Simulation summary

Calculations on Hg3STeSe (space group P21) with r²SCAN+rVV10 yield an atomic volume of 29.6 Å^3/atom. With rVV10, we obtain for Ti2Te3 (space group R-3m) a lowest Γ-point phonon frequency excluding acoustic modes (imaginary reported as negative) of 51.88 cm⁻¹.